Calculated properties

Compound	System	Functional	Remark	l = 0 component of the spin population in the atom's PAW augmentation sphere [electrons]	p component of the local spin magnetization in the PAW sphere [electrons]	n_d↑ − n_d↓ in the atom's PAW sphere [electrons]
amorphous InGaZnO4 (cooled at 3 K/ps)	In atom (neighbours O at 2.19, 2.20, 2.22, 2.24 and 2.32 Å; nearest metal Zn at 3.05 Å; 1.97 Å from the defect) with the most spin in its sphere at an O vacancy (charge +1; the missing O was bonded to 2 In and 1 Ga; nearest metals In at 2.0 Å, Ga at 2.0 Å, In at 2.1 Å, Ga at 3.3 Å and Zn at 3.5 Å)	LAK on r²SCAN geometries	a learned potential made the glass; it may ionize in a larger cell; this form is never the stable one in HSE06	0.119	0.067	0.002